Simulation summary

Crystal; Space group; System; Theory; Displacement u⊥ from the bulk lattice site (normal to the vicinal plane, positive outwards) [Å]; Average change from bulk in the lengths of bonds to neighboring atoms [%]; Occupied d-band center relative to the Fermi level [eV]
Cu; Fm-3m; kink in the step along [011] on the (100) surface, unreconstructed, from the vicinal (29 -5 3) surface with kinks 10.1 Å apart and terraces 9.1 Å wide, for the Cu atom with 6 neighbours within 3.03 Å; GGA-PBEsol; -0.15; -2.9; -2.33